A Zn(Al) center (next to 6 Al, 2 Mo, 2 Rh and 2 W) in WMoRhAl5 (P4/mmm, #123) (1/20 substitution) was studied in DFT-r2SCAN, where its substitution energy E_sub equals 0.65 eV.

Ti substituting for Sc in a sheet of ScPS4 (1 in 6) was studied in PET-OMat-S (machine-learned potential), where its substitution energy E_sub equals 1.56 eV.

An Al(Sn) center (site 2 of 3) in ordered Sn0.5Ge0.5 (P-1, #2) (1/12 substitution) was studied in r2SCAN+SOC (remark: doubtful: it includes the strain energy of another functional's geometry), where its substitution energy E_sub equals 0.17 eV.

An I(Te) center (next to 3 Ga) in a sheet of In2Ga4Te3S3 (1/9 substitution) was studied in DFT (LDA) (remark: doubtful: it includes the strain energy of another functional's geometry), where its substitution energy E_sub equals 0.41 eV.

Within DFT-HSE06, a Re(Mn) center in In2CuMnS4 (I-42m, #121) (1/4 substitution) (remark: doubtful: it includes the strain energy of another functional's geometry) is found to have a substitution energy E_sub of 3.38 eV.

A Ni(Al) center (11-fold site) in δ-Pd2Al3 (1/27 substitution) was studied in r2SCAN-L (remark: doubtful: it includes the strain energy of another functional's geometry), where its substitution energy E_sub equals 1.51 eV.

Within PET-OMat-S (machine-learned potential), a Mo(Ga) center in L12 Fe3Ga (Pm-3m, #221) (1/8 substitution) is found to have a substitution energy E_sub of 1.26 eV.

Within DFT (LDA), a Sn(Sb) center (site 6 of 8) in In2Ga3Al3Sb8 (P1, #1) (1/16 substitution) (remark: doubtful: it includes the strain energy of another functional's geometry) is found to have a substitution energy E_sub of 0.58 eV.

A Sr(La) center (next to 3 S and 3 Se) in La8AsSe4S3 (R-3m, #166) (1/16 substitution) was studied in PET-OMAD-S (machine-learned potential), where its substitution energy E_sub equals -0.14 eV.

A P(Se) center (site 1 of 3) in Rb2Sb2SSe3 (P1, #1) (1/12 substitution) was studied in MS-B86bl (remark: doubtful: it includes the strain energy of another functional's geometry), where its substitution energy E_sub equals 1.82 eV.

Within DFT-HSE06, Zn substituting for Cr in Na3CrH6 (R-3) (1 in 7) (remark: doubtful: it includes the strain energy of another functional's geometry) is found to have a substitution energy E_sub of 3.34 eV.

A S(F) center (next to 1 V) in Cs2VF4 (I4/mmm, #139) (1/20 substitution) was studied in r2SCAN+rVV10 (remark: not the ground state; doubtful: the run may have ended in a false, metastable or unconverged electronic or spin state), where its substitution energy E_sub equals 3.73 eV.

Within r2SCAN+rVV10, a Br(Cl) center in LiH2OCl (Pmma, #51) (1/8 substitution) is found to have a substitution energy E_sub of 0.43 eV.

A Si(C) center (next to 3 Nb and 2 Ta) in ordered Ta0.5Nb0.5C (P-6m2, #187) (1/16 substitution) was studied in DFT-PBEsol (remark: doubtful), where its substitution energy E_sub equals 3.09 eV.

An As(O) center (site 5 of 5) in barium iridate (C2/c, #15) (1/18 substitution) was studied in SevenNet-0 (machine-learned potential), where its substitution energy E_sub equals 3.80 eV.

Within r2SCAN+SOC, a Ta(Sn) center in IrSn (P-3m1, #164) (1/18 substitution) is found to have a substitution energy E_sub of -0.18 eV.

A Bi(Sb) center (6-fold site) in LaSb5O12 (R-3m, #166) (1/10 substitution) was studied in DFT-HSE06 (remark: doubtful: it includes the strain energy of another functional's geometry), where its substitution energy E_sub equals 2.86 eV.

A Co(Ni) center in PtNiCu2 (I4/mmm, #139) (1/8 substitution) was studied in MACE-MPA-0 (machine-learned potential), where its substitution energy E_sub equals 0.40 eV.

Within optB88-vdW, a Nb(Rh) center in PdRhSe3 (R-3, #148) (1/6 substitution) (remark: doubtful: it includes the strain energy of another functional's geometry) is found to have a substitution energy E_sub of -0.66 eV.

A Ta(Ti) center in TiSnSe4 (P-3m1, #164) (1/6 substitution) was studied in HSE06+D3(BJ), where its substitution energy E_sub equals 1.37 eV.

Within PET-MAD-S 1.6 (machine-learned potential), a F(S) center in HfTaSSe3 (P3m1, #156) (1/4 substitution) (remark: doubtful: it includes the strain energy of another functional's geometry) is found to have a substitution energy E_sub of -1.74 eV.

Within DFT (LDA), a Sc(Co) center in cubic Laves phase TiCo2 (1/16 substitution) (remark: doubtful: it includes the strain energy of another functional's geometry) is found to have a substitution energy E_sub of 1.44 eV.

Within DFT-HSE06, Sn substituting for P (site 3 of 3) in In7NP6 (Cm) (1 in 12) is found to have a substitution energy E_sub of 1.95 eV.

Within r2SCAN+D3(BJ), a Sb(Sn) center in HfSnS2Se2 (P-3m1, #164) (1/4 substitution) is found to have a substitution energy E_sub of 1.13 eV.

Within OFR2, a Bi(Hf) center (13-fold site) in Hf3Te2 (I4/mmm, #139) (1/15 substitution) (remark: doubtful: it includes the strain energy of another functional's geometry) is found to have a substitution energy E_sub of 1.39 eV.

Within MACE-MPA-0 (machine-learned potential), Ni substituting for Co (next to 6 Co, 1 Mg and 7 Ti) in MgTi3Co4 (R-3m) (1 in 16) is found to have a substitution energy E_sub of 0.02 eV.

Within rVV10, a Cl(Se) center (next to 1 Ti and 2 Zr) in ordered Zr0.5Ti0.5Se2 (P2/m, #10) (1/16 substitution) is found to have a substitution energy E_sub of -1.14 eV.

Within r2SCAN+D3(BJ)-ATM, a Ga(Nb) center (12-fold site) in Nb5Te4 (I4/m, #87) (1/25 substitution) is found to have a substitution energy E_sub of 0.32 eV.

Within r2SCAN+SOC, Ti substituting for Sc in YScRhNi (F-43m) (1 in 8) (remark: doubtful: it includes the strain energy of another functional's geometry) is found to have a substitution energy E_sub of 0.74 eV.

A Sn(Ga) center (site 1 of 3) in Sr2Au3CuGa4 (C222, #21) (1/12 substitution) was studied in DFT-r2SCAN, where its substitution energy E_sub equals 0.16 eV.

Within DFT-PBEsol, Mn substituting for Fe in Ba2FeTaO6 (Fm-3m) (1 in 4) (remark: not the ground state) is found to have a substitution energy E_sub of -1.21 eV.

A Ga(As) center in silver thioarsenate (Pmn2_1, #31) (1/4 substitution) was studied in DFT-r2SCAN, where its substitution energy E_sub equals -0.49 eV.